Simulation summary

Crystal & Symmetry & System & Theory & Remark & Change in the work of rigid separation from the pure host value, per silver atom [eV] & Rigid-block cohesive strength estimated at the separation of maximum traction in r2SCAN [GPa] & Relative change in maximum cleavage stress with respect to the pristine crystal, estimated at the separation where the r²SCAN traction peaks [%] \\
\hline
molybdenum & Im$\bar{3}$m & decohesion at a (100) layer of silver atoms substituting for molybdenum, 2.52 Ag per nm² or 1 per 4 primitive cells of the plane, neutral cell, cut between atomic planes 1.58 Å apart & PBEsol on rescaled r2SCAN geometries & not checked against measurements; may be of another magnetic state & -2.70 & 36.7 & -13.0 \\